Computed values

With HSE06 on r2SCAN geometries (VASP), we obtain for B substituting for In at an intrinsic stacking fault (ISF) on (111) in indium phosphide (InP) (F$\bar{4}$3m, cubic) (charge 0) (remark: not checked against measurements) a ΔE$_{seg}$ (site adjacent to the fault plane, nearest position, negative = segregation favored) of 0.029 eV and an E$_{seg}$ at the most stable site near the fault, negative for binding of -0.017 eV.

With r2SCAN-D4//PBE0-D3(BJ), we obtain for the gas-phase reaction SnH3(SMe) → SnH3 + SMe (remark: not checked against measurements) a BDE at 298 K of 269.6 kJ mol⁻¹.

With RPBE//rev-vdW-DF2, we obtain for the reaction Cu(hfac)(vtms)* → Cu(vtms)* + hfac* on Cu(111) (hfac: hexafluoroacetylacetonate, vtms: vinyltrimethylsilane, SiC5H12) (remark: the top lies below the separated reactants or products) a TS energy vs. gas-phase reactant of 0.83 eV.

With ωB97M-V//r2SCAN+rVV10, we obtain for (cyclopentadienyl)trimethoxohafnium adsorbed on a full inhibitor layer of (dimethylamino)trimethylsilane (bound by SiMe3(NMe2) + H* → SiC3H9* + C2H7N; 2.8 per nm²) on amorphous SiO$_2$ surface with an OH density of 4.1 nm⁻² (1.45 nm² cell) (remark: not checked against measurements; one patch of a glass that a learned potential made; the slab has a lower form) a molecular adsorption energy (negative if bound) of -0.85 eV.

With r2SCAN on HSE06 geometries, we obtain for a vacancy of O next to a vacancy of Si in HfSiO4 (I41/amd) (charge -3, spin 1/2, about Cs symmetry, nucleus: O with 1 Si at 1.63 Å and 2 Hf at 2.19 Å, 2.19 Å from the atom with the most spin) a nuclear quadrupole coupling constant of ¹⁷O of -3.31 MHz and a site spin magnetisation (Voronoi-cell integration) of 0.074 electrons.

With transition-state theory on r2SCAN+rVV10, we obtain for the reaction Ge-H* + SiH2Cl2 → Ge-SiH2Cl* + HCl on H/Si$_{0.5}$Ge$_{0.5}$(100)-(2×1) (two H per dimer, one on each atom) (1.22 nm² cell, gas at 10 Pa) (remark: this method missed its lab check on sticking probabilities; one random arrangement of the alloy; with estimated vibrations) a log10 of the net rate per site in s⁻¹ at 150 °C, ignoring competing reactions of -16.3, a log10 of the net rate per site in s⁻¹ at 250 °C, ignoring competing reactions of -13.1, a log10 of the net rate per site in s⁻¹ at 350 °C, ignoring competing reactions of -10.8 and a log10 of the net rate per site in s⁻¹ at 450 °C, ignoring competing reactions of -9.2.

Calculations on wurtzite Al0.83Sc0.17N with Ga on 16.7% of the cation sites (stress-free, one quasi-random Al32Sc8Ga8N48 cell) with DFT-r2SCAN yield a c-axis longitudinal speed of sound under open-circuit conditions of 9.29 km/s.

With r2SCAN+rVV10, we obtain for Be-alloyed rock-salt MgO containing 2 Be in place of Mg per 16 formula units (one quasi-random cell, (111) film at +1% biaxial strain, space group P1, pseudocubic axes a ≤ b ≤ c) (remark: this method missed its lab check; r2SCAN+rVV10 missed a lab check of how strain shifts anatase's soft mode) a soft-mode frequency along the a axis of 432 cm⁻¹, a soft-mode wavenumber along b of 432 cm⁻¹, a soft-mode wavenumber along c of 394 cm⁻¹, a relative contribution of the soft mode to the lattice dielectric constant along a of 0.11, a b-axis soft-mode contribution normalized to the b-axis ionic dielectric constant of 0.14 and a c-axis soft-mode contribution normalized to the c-axis ionic dielectric constant of 0.19.

Calculations on Cl atom transfer from adsorbed Ta(CH$_3$)$_2$Cl to the Al-terminated Al$_3$Ta(110) surface, leaving Ta(CH$_3$)$_2$* with rev-vdW-DF2 (remark: this method missed its lab check) yield an activation barrier relative to the adsorbed reactant of 0.52 eV.

Calculations on the reaction C2H5O* → C2H4O + H* at a full inhibitor layer of ethanol (bound by EtOH → C2H5O* + ½ H2; 4.2 per nm²) on bare Pt(111) slab (1.67 nm² cell) with transition-state theory on optB88-vdW//r2SCAN+rVV10 (remark: r2SCAN+rVV10 missed its lab check on layers' densities and losses; other bonds change too) yield an Arrhenius activation energy of the forward reaction at 250 °C of 0.79 eV, a log10 of the forward rate constant in s⁻¹ at 250 °C of 5.9, a log10(k$_{rev}$/s⁻¹) at 250 °C of 10.7, a −k$_B$ d ln k$_{des}$/d(1/T) of the gaseous product at 250 °C of 0.72 eV and a log10 k$_{des}$ (k$_{des}$ in s⁻¹) for the gaseous product at 250 °C of 9.4.

With BEEF-vdW on rescaled rev-vdW-DF2 geometries, we obtain for substitutional S at the Ti site 4.2 Å below the Al-terminated γ-TiAl(110) surface (indices of the four-atom cell) (remark: the same calculation in rev-vdW-DF2 missed its lab check on pure metals) a reaction energy for substituting S for Ti, consuming H$_2$S(g) and releasing H$_2$(g) and Ti(s) of 0.43 eV.

Calculations on the decomposition of chemisorbed or physisorbed Ti(NH)I to surface-bound TiNI and H on N/Ti-terminated TiN(100) with optB88-vdW//rev-vdW-DF2 (remark: this method puts whole depositions too far uphill) yield a reaction energy E$_{rxn}$, non-interacting separate adsorbates of 0.83 eV.

With ωB97M(2)//PBE0-D3(BJ), we obtain for the gas-phase reaction Cu(MeCp) → Cu + MeCp (remark: not checked against measurements) a BDE at 298 K of 237.9 kJ mol⁻¹.

Calculations on tantalum arsenide (TaAs) (I4$_1$md, tetragonal) with RPBE on rescaled r2SCAN geometries (remark: not checked against measurements) yield a ballistic conductance per cross-sectional area of the bulk crystal for [001] transport at 300 K of 0.0191 ×10¹⁵ S/m².

Calculations on the reaction CHCCHCHC* → CCHCHC* + CH* on W(110) with RPBE//rev-vdW-DF2 (remark: not checked against measurements) yield a reaction energy E$_{rxn}$, non-interacting separate adsorbates of -0.42 eV.

With scalar-relativistic r2SCAN, we obtain for an isolated neutral K–La atom pair (lowest electronic state found) an E$_{HOMO}$ at R = 1.2 Å of -3.34 eV, an E$_{HOMO}$ at R = 1.3 Å of -3.12 eV, an E$_{HOMO}$ at R = 1.4 Å of -2.81 eV, an E$_{HOMO}$ at R = 1.5 Å of -2.58 eV, an E$_{HOMO}$ at R = 1.6 Å of -2.70 eV and an E$_{HOMO}$ at R = 1.8 Å of -2.59 eV.